BaSb2 [P21/m]; r2SCAN+rVV10; formation enthalpy -0.90 eV/atom
BaCu2Ti4 [P4/mmm, tetragonal]; DFT (r2SCAN); formation enthalpy -0.07 eV/atom
VCuSi [P63/mmc]; DFT (r2SCAN); maximum atomic magnetic moment μ_max 1.84 μB; magnetic polarization J 0.00 T; modulus of the electron spin polarization P(EF) 0.00 %; magnetic energy difference ΔE = E_other − EFM (lowest-energy other order) -85 meV per magnetic atom
MnMoSb2 [Cm, monoclinic]; r2SCAN+rVV10; average volume per atom 21.9 A^3/atom
GaLi2Mn2Te5(10-1) surface [C2, monoclinic]; DFT (r2SCAN); work function φ 4.83 eV
Br2CdCl3(-111) surface [P-1, triclinic]; r2SCAN+rVV10; γ_surf 0.22 J/m2
La2O7Re2 [Fd-3m, cubic]; DFT (r2SCAN); magnetic moment 0.00 μB/atom
As2Se3(20-1) surface [C2/m, monoclinic]; r2SCAN+D4; γ_surf 0.20 J/m2
W2Be2C3 [P63/mmc]; DFT (r2SCAN); modulus of rigidity (G) 284 GPa; Young's modulus (Y) 659 GPa
FeGa3N4 [P3m1, trigonal]; hybrid DFT (HSE06); calculated minimum direct energy gap 2.86 eV
F4Te [P212121, orthorhombic]; HSE06 with spin-orbit coupling; Eg (HSE06+SOC) 5.71 eV; spin splitting at the top of the valence band with the HSE06 hybrid functional 12 meV; conduction-band-edge spin splitting calculated with HSE06 54 meV; Rashba parameter at the conduction band minimum (HSE06) 0.27 eV Å; HSE06 single-axis weight of the spin polarisation at the bottom of the conduction band 100 %; overall proportion of CBM spin polarization along one axis from HSE06 100 %
Hg3Te4Zn [I-42m, tetragonal]; r2SCAN+rVV10; average volume per atom 32.9 A^3/atom
RuSe6Sn2 [P21/m, monoclinic]; DFT (r2SCAN); magnetic moment 0.00 μB/atom
Cr2Mn [P-3m1, trigonal]; r2SCAN+rVV10; magnetic moment 0.00 μB/atom
Fe3RuO6 [Ia-3]; r2SCAN+U; bulk modulus 211 GPa
CaHfSe6Y2 [R-3m, rhombohedral]; DFT (r2SCAN); ρ 5.10 g/cc; energy above the lowest-energy combination of other phases 102 meV atom⁻¹; cohesive energy per atom 5.11 eV/atom
FSb2W [C2/m, monoclinic]; r2SCAN+rVV10; average volume per atom 22.5 A^3/atom
Cr2GeN [Cmcm]; DFT (r2SCAN); maximum atomic magnetic moment μ_max 2.28 μB; magnetic polarization J 0.00 T; modulus of the electron spin polarization P(EF) 0.00 %; magnetic energy difference ΔE = E_other − EFM (lowest-energy other order) -122 meV per magnetic atom
Ru3SiV2 [P-3m1, trigonal]; DFT (r2SCAN); magnetic moment 0.00 μB/atom
AgKMnTe2 [P4/nmm, tetragonal]; hybrid DFT (HSE06); calculated VBM–CBM gap 0.00 eV
Fe2SiTi [Pnma, orthorhombic]; DFT (r2SCAN); magnetic moment 0.89 μB/atom
LaN2Ti(001) surface [P4/nmm, tetragonal]; DFT (r2SCAN); work function φ 3.06 eV
orthorhombic BeSiN2 [Pna21]; DFT (r2SCAN); bulk modulus 236 GPa
CuO3Pr [R-3c, rhombohedral]; r2SCAN+U; modulus of rigidity (G) 87 GPa; Young's modulus (Y) 224 GPa
SSe2Ti(101) surface [P21/m, monoclinic]; r2SCAN+rVV10; γ_surf 0.28 J/m2
Ge2WO7 [P-1]; r2SCAN+rVV10; formation enthalpy -2.02 eV/atom
Ca5P4V [Pmc21, orthorhombic]; DFT (r2SCAN); formation enthalpy -1.12 eV/atom
Mg2O3Zn [R3m, rhombohedral]; DFT (r2SCAN); modulus of rigidity (G) 48 GPa; Young's modulus (Y) 129 GPa
MnFeO3 [P-1]; r2SCAN+U; formation enthalpy -1.84 eV/atom
BiFSb [P21/m, monoclinic]; r2SCAN+rVV10; ρ 7.48 g/cc; energy above the lowest-energy combination of other phases 116 meV atom⁻¹; cohesive energy per atom 3.15 eV/atom; total density of states (TDOS) at EF 0.02 per eV per atom
TaPtCu [Ama2], (001) surface; DFT (r2SCAN); γ_surf 2.46 J/m2
Co3Ga2Mn3(112) surface [Pmmm, orthorhombic]; DFT (r2SCAN); γ_surf 1.69 J/m2